formula & symmetry & case & theory & remark & Al 2p core-level shift relative to the perfect crystal [eV] \\
\hline
wurtzite AlN & P6$_3$mc & N$_{i}$, charge +3, atom: Al with 3 N at 1.81 Å, 2.4 Å from the defect & HSE06 ΔSCF on r²SCAN geometries & such values missed their lab check, which had only other elements & 2.27 \\
alpha-Al$_2$O$_3$ & R$\bar{3}$c & La$_{Al}$–H$_{i}$ pair, charge -1, atom: Al with 6 O at 1.74 to 2.14 Å, 3.4 Å from the defect & HSE06 ΔSCF on r²SCAN geometries & such values missed their lab check, which had only other elements & -0.68 \\